DFT results

crystal	system	method	remark	result
wurtzite GaN with Sr on 12.5% of the cation sites and Sn on 12.5% of the cation sites	stress-free, one quasi-random Ga36Sr6Sn6N48 cell, uniform polarization reversal through the layered hexagonal structure	HSE06 on r²SCAN+rVV10 geometries	-	calculated VBM–CBM gap (at the transition state) 1.49 eV
wurtzite GaN with 6.25% Mg and 2.08% W on the cation sublattice	stress-free, one quasi-random Ga44Mg3WN48 cell	r²SCAN+rVV10	the same calculation in HSE06 missed its lab check	calculated VBM–CBM gap (counting any defect levels) 1.80 eV